HSE06 predicts that Si_i in antimonselite (diantimony triselenide) (chemical potentials referenced to the elemental phases) (remark: a lower state may be missing; not checked against measurements) has a formation energy for EF in the middle of the band gap of 0.07 eV, a q minimizing the formation energy E_f(q) at EF = Eg/2 above the VBM of 2 e, a defect formation energy at the valence band maximum (q = +4) of -2.27 eV, a defect formation energy at the valence band maximum (q = +2) of -1.38 eV and a defect formation energy at the valence band maximum (q = 0) of 1.41 eV.

r²SCAN with HSE06 band edges gives Fe_i in Al3GaP4 in P-43m (ordered structure, atoms exchanged with the bulk elements) (remark: a lower state may be missing; not checked against measurements) a formation energy for EF in the middle of the band gap of 1.96 eV and a q minimizing the formation energy E_f(q) at EF = Eg/2 above the VBM of 1 e.

r²SCAN+rVV10 with HSE06 band edges predicts that Co_i in diarsenic triselenide in C2/m (chemical potentials referenced to the elemental phases) (remark: a lower state may be missing; not checked against measurements) has a formation energy for EF in the middle of the band gap of 0.48 eV and a q minimizing the formation energy E_f(q) at EF = Eg/2 above the VBM of 1 e.

HSE06 gives Zn_Ga in AlAs8Ga7 in F-43m (ordered alloy, 24g site, 4 As nearest neighbours at a mean 2.46 Å, elemental reservoirs) (remark: not checked against measurements) a formation energy for EF in the middle of the band gap of 0.38 eV, a q minimizing the formation energy E_f(q) at EF = Eg/2 above the VBM of -1 e and a defect formation energy at the valence band maximum (q = -1) of 1.13 eV.

rev-vdW-DF2 with HSE06 band edges gives Co on Cd's site in Mg3CdTe4 in P-43m (an ordered alloy, with the pure elements as reservoirs) (remark: not checked against measurements) a formation energy for EF in the middle of the band gap of 1.75 eV and a q minimizing the formation energy E_f(q) at EF = Eg/2 above the VBM of 0.00 e.

r²SCAN+rVV10 with HSE06 band edges predicts that Ge on Al's site in Al4Sb3As in P-43m (an ordered alloy, with the pure elements as reservoirs) (remark: not checked against measurements) has a formation energy for EF in the middle of the band gap of 1.11 eV and a q minimizing the formation energy E_f(q) at EF = Eg/2 above the VBM of 1 e.

r²SCAN with HSE06 band edges predicts that F_O in lead(II) zirconate in Pbam (occupying the 4g lattice site, whose first shell has 2 zirconium and 1 lead atoms at 2.21 Å on average, with atoms taken from and returned to the pure elements) (remark: not checked against measurements) has a formation energy for EF in the middle of the band gap of -1.28 eV and a q minimizing the formation energy E_f(q) at EF = Eg/2 above the VBM of 1 e.

HSE06 predicts that Co_Al in Al8As7Sb in F-43m (ordered alloy, 16e site, 3 As + 1 Sb neighbours at a mean 2.49 Å, pure elements as reservoirs) (remark: a hybrid suits this metal reservoir poorly; not checked against measurements) has a formation energy for EF in the middle of the band gap of 1.14 eV, a q minimizing the formation energy E_f(q) at EF = Eg/2 above the VBM of -1 e, a defect formation energy at the valence band maximum (q = 0) of 1.48 eV and a defect formation energy at the valence band maximum (q = -1) of 1.97 eV.

HSE06 predicts that Pt_i in ferroelectric lithium metaniobate (chemical potentials referenced to the elemental phases) (remark: a lower state may be missing; the guest may have taken a host atom's site; a hybrid suits this metal reservoir poorly; not checked against measurements) has a formation energy for EF in the middle of the band gap of 1.48 eV, a q minimizing the formation energy E_f(q) at EF = Eg/2 above the VBM of 4 e, a defect formation energy at the valence band maximum (q = +5) of -9.51 eV, a defect formation energy at the valence band maximum (q = +4) of -8.78 eV, a defect formation energy at the valence band maximum (q = +2) of -2.29 eV and a defect formation energy at the valence band maximum (q = 0) of 4.68 eV.

rev-vdW-DF2 with HSE06 band edges predicts that Hf_Mg in MgO2Zn in Pmc21 (ordered structure, atoms exchanged with the bulk elements) (remark: not checked against measurements) has a formation energy for EF in the middle of the band gap of -2.44 eV and a q minimizing the formation energy E_f(q) at EF = Eg/2 above the VBM of 2 e.

HSE06 predicts that Si_As in Al2AsSb in P-4m2 (ordered structure, atoms exchanged with the bulk elements) (remark: not checked against measurements) has a formation energy for EF in the middle of the band gap of 1.73 eV, a q minimizing the formation energy E_f(q) at EF = Eg/2 above the VBM of -1 e, a defect formation energy at the valence band maximum (q = 0) of 2.21 eV and a defect formation energy at the valence band maximum (q = -1) of 2.40 eV.

r²SCAN with HSE06 band edges predicts that Co_Al in AlInP2 in P-4m2 (chemical potentials referenced to the elemental phases) (remark: not checked against measurements) has a formation energy for EF in the middle of the band gap of 1.80 eV and a q minimizing the formation energy E_f(q) at EF = Eg/2 above the VBM of -1 e.

rev-vdW-DF2 with HSE06 band edges gives Rh_Si in silicon carbodiimide nitride in Aea2 (chemical potentials referenced to the elemental phases) (remark: not checked against measurements) a formation energy for EF in the middle of the band gap of 6.17 eV and a q minimizing the formation energy E_f(q) at EF = Eg/2 above the VBM of -1 e.

HSE06 predicts that Co_Zn in MgSe2Zn in P-4m2 (ordered structure, atoms exchanged with the bulk elements) (remark: a hybrid suits this metal reservoir poorly; not checked against measurements) has a formation energy for EF in the middle of the band gap of 0.22 eV, a q minimizing the formation energy E_f(q) at EF = Eg/2 above the VBM of 0.00 e, a defect formation energy at the valence band maximum (q = 0) of 0.22 eV and a defect formation energy at the valence band maximum (q = -1) of 3.12 eV.

HSE06 gives La_Ge in tetragonal germanium(IV) oxide (chemical potentials referenced to the elemental phases) (remark: a hybrid suits this metal reservoir poorly; not checked against measurements) a formation energy for EF in the middle of the band gap of 0.77 eV, a q minimizing the formation energy E_f(q) at EF = Eg/2 above the VBM of -1 e, a defect formation energy at the valence band maximum (q = 0) of 1.89 eV and a defect formation energy at the valence band maximum (q = -1) of 2.65 eV.

rev-vdW-DF2 with HSE06 band edges predicts that Li_i in α-diantimony tritelluride (chemical potentials referenced to the elemental phases) (remark: an unsure finite-size correction; a lower state may be missing; not checked against measurements) has a formation energy for EF in the middle of the band gap of -0.98 eV and a q minimizing the formation energy E_f(q) at EF = Eg/2 above the VBM of 1 e.

rev-vdW-DF2 with HSE06 band edges gives F_As in Al3As4In in P-43m (ordered structure, atoms exchanged with the bulk elements) (remark: not checked against measurements) a formation energy for EF in the middle of the band gap of -1.95 eV and a q minimizing the formation energy E_f(q) at EF = Eg/2 above the VBM of 0.00 e.

rev-vdW-DF2 with HSE06 band edges predicts that Nb_Ga in CuAu-ordered AlAs2Ga (ordered structure, atoms exchanged with the bulk elements) (remark: not checked against measurements) has a formation energy for EF in the middle of the band gap of 2.18 eV and a q minimizing the formation energy E_f(q) at EF = Eg/2 above the VBM of 0.00 e.

HSE06 gives I on Se's site in Ge4SeS3 in P-1 (an ordered alloy, with the pure elements as reservoirs) (remark: not checked against measurements) a formation energy for EF in the middle of the band gap of 1.05 eV, a q minimizing the formation energy E_f(q) at EF = Eg/2 above the VBM of 1 e, a defect formation energy at the valence band maximum (q = +1) of 0.23 eV and a defect formation energy at the valence band maximum (q = -1) of 3.12 eV.

HSE06 predicts that As on O's site in HfZrO4 in Cmmm (on the 4g site with 1 Hf + 2 Zr neighbours at a mean 2.10 Å, with the pure elements as reservoirs) (remark: not checked against measurements) has a formation energy for EF in the middle of the band gap of 7.06 eV, a q minimizing the formation energy E_f(q) at EF = Eg/2 above the VBM of 5 e, a defect formation energy at the valence band maximum (q = +5) of -6.34 eV, a defect formation energy at the valence band maximum (q = +3) of -0.94 eV and a defect formation energy at the valence band maximum (q = -1) of 12.00 eV.

HSE06 gives Te_S in 1T-hafnium(IV) sulfide (chemical potentials referenced to the elemental phases) (remark: not checked against measurements) a formation energy for EF in the middle of the band gap of 1.43 eV, a q minimizing the formation energy E_f(q) at EF = Eg/2 above the VBM of 0.00 e, a defect formation energy at the valence band maximum (q = +4) of -0.06 eV and a defect formation energy at the valence band maximum (q = 0) of 1.43 eV.

HSE06 gives Al on La's site in cubic La2O3 in Ia-3 (on the 24d site with 6 O neighbours at a mean 2.45 Å, with the pure elements as reservoirs) (remark: a hybrid suits this metal reservoir poorly; not checked against measurements) a formation energy for EF in the middle of the band gap of 3.13 eV, a q minimizing the formation energy E_f(q) at EF = Eg/2 above the VBM of 0.00 e, a defect formation energy at the valence band maximum (q = +2) of 0.55 eV, a defect formation energy at the valence band maximum (q = 0) of 3.13 eV, a defect formation energy at the valence band maximum (q = -1) of 7.65 eV and a defect formation energy at the valence band maximum (q = -2) of 12.42 eV.

r²SCAN with HSE06 band edges gives Ce_Al in magnesium aluminium oxide spinel (chemical potentials referenced to the elemental phases) (remark: not converged with the cell's size; not checked against measurements) a formation energy for EF in the middle of the band gap of 2.21 eV and a q minimizing the formation energy E_f(q) at EF = Eg/2 above the VBM of 1 e.

rev-vdW-DF2 with HSE06 band edges predicts that interstitial Au in zinc-blende CdTe in F-43m (with the pure elements as reservoirs) (remark: a lower state may be missing; not checked against measurements) has a formation energy for EF in the middle of the band gap of 1.08 eV and a q minimizing the formation energy E_f(q) at EF = Eg/2 above the VBM of 1 e.